First-principles data

Q: What does LDA give for the (1 0 0) surface plane of PbCs2Br4 [C2/m] (12.5 Å film) (remark: doubtful: it includes the strain energy of another functional's geometry)?
A: The surface energy is 0.16 J/m2.

Task: estimate the r2SCAN result for the (100) surface of Ga3NP2 [I-4m2] (3.6 Å film).
Answer: ionization energy 5.27 eV

Q: What does revTPSS give for Cr17SiAl9 [I4mm]?
A: The density of states within about 0.4 eV of the Fermi level is 0.759 states/eV per atom.

Task: estimate the HSE06 result for the neutral Ti_i defect in TiSi7C8 [Cm] (64-atom cell).
Answer: calculated widest gap near the Fermi level 1.743 eV and calculated gap between filled and empty levels 0.640 eV

Task: estimate the LDA result for a (100)-oriented slab of AlPtCa (about 7 Å thick).
Answer: work function 4.39 eV

When SiC (P63mc) is measured, the band gap is 3.2 eV (2H).
Task: estimate the DD-r2SCANH result for 2H-SiC [P63mc].
Answer: calculated widest gap near the Fermi level 3.534 eV and calculated gap between filled and empty levels 3.534 eV

Q: What does r2SCAN give for the Hf_Ti defect in SnCuRhTi [F-43m] (1 in 8)?
A: The calculated gap between filled and empty levels is 0.017 eV.

Task: estimate the PET-OMAD-S (machine-learned potential) result for the (1 1 0) surface plane of PdRh4Mg5 [P4/mmm] (6.6 Å film).
Answer: surface energy 1.61 J/m2